DFT results

## entrance-channel complex of the gas-phase NbCl4F + HF → NbCl3F2 + HCl protolysis, spin multiplicity 1
ωB97M-V//ωB97X-D3(BJ) results
remark: not checked against measurements
enthalpy at 298 K relative to the separated reactants: -27.6 kJ/mol

## pre-reactive complex for gas-phase ligand exchange between ZnCl2 and SiH(CH3)3 to form ZnHCl and SiCl(CH3)3, spin multiplicity 1
PBE0-D3(BJ)//ωB97X-D3(BJ) results
remark: not checked against measurements
enthalpy at 298 K relative to the separated reactants: -38.2 kJ/mol

## product adduct in the gas-phase ligand-exchange reaction of WOF4 with SiCl(CH3)3 to give WOClF3 and SiF(CH3)3, spin multiplicity 1
ωB97M-V//ωB97X-D3(BJ) results
remark: not checked against measurements
enthalpy at 298 K relative to the separated reactants: -71.8 kJ/mol

## ligand-exchange intermediate for TiF4(g) + TiCl4(g) → TiClF3(g) + TiCl3F(g), singlet state, old and new bonds both present
PW6B95-D3(BJ)//ωB97X-D3(BJ) results
remark: not checked against measurements
enthalpy at 298 K relative to the separated reactants: -9.4 kJ/mol

## the reactant complex of the gas-phase ligand exchange Si(CH3)2(OCH3)2 + Al(CH3)3 → Si(CH3)3(OCH3) + Al(CH3O)(CH3)2, singlet
PBE0-D3(BJ)//ωB97X-D3(BJ) results
remark: not checked against measurements
enthalpy at 298 K relative to the separated reactants: -79.4 kJ/mol

## intermediate of the gas-phase ligand exchange MgCp2 + AlCl3 → MgCpCl + AlCpCl2, singlet state, old and new bonds both present
ωB97M-V//ωB97X-D3(BJ) results
remark: not checked against measurements
enthalpy at 298 K relative to the separated reactants: -118.8 kJ/mol

## product complex of the gas-phase protolysis Rh(CH2CHCHCH2)Cp + HCl → Rh(CH2CHCHCH2)Cl + CpH, spin multiplicity 1
PW6B95-D3(BJ)//ωB97X-D3(BJ) results
remark: not checked against measurements
enthalpy at 298 K relative to the separated reactants: -1.6 kJ/mol

## reactant complex of the gas-phase ligand exchange Cu(acac)2 + Al(CH3)3 → Cu(acac)(CH3) + Al(acac)(CH3)2, doublet; acac: acetylacetonate
PW6B95-D3(BJ)//ωB97X-D3(BJ) results
remark: not checked against measurements
enthalpy at 298 K relative to the separated reactants: -92.6 kJ/mol

## product complex of the gas-phase ligand exchange Cu(dmap)2 + Al(CH3)3 → Cu(dmap)(CH3) + Al(dmap)(CH3)2, doublet; dmap: 1-dimethylamino-2-propoxide
ωB97M-V//ωB97X-D3(BJ) results
remark: not checked against measurements
enthalpy at 298 K relative to the separated reactants: -236.3 kJ/mol

## entrance-channel complex of the gas-phase Nb(NH2)Cl4 + NH3 → Nb(NH2)2Cl3 + HCl protolysis, spin multiplicity 1
PBE0-D3(BJ)//ωB97X-D3(BJ) results
remark: not checked against measurements
enthalpy at 298 K relative to the separated reactants: -84.3 kJ/mol

## the product complex of the gas-phase ligand exchange MoH(O)2I + SiH4 → MoH2(O)2 + SiH3I, singlet
PW6B95-D3(BJ)//ωB97X-D3(BJ) results
remark: not checked against measurements
enthalpy at 298 K relative to the separated reactants: 25.9 kJ/mol

## reactant complex of the gas-phase reaction MoO2(acac)2 + SiH(NH2)3 → MoH(O)(OSi(NH2)3)(acac)2, singlet; second reactant: a molecular model of a hydride on nitride; surface modeled: silicon nitride; acac: acetylacetonate
PW6B95-D3(BJ)//ωB97X-D3(BJ) results
remark: not checked against measurements
enthalpy at 298 K relative to the separated reactants: -29.9 kJ/mol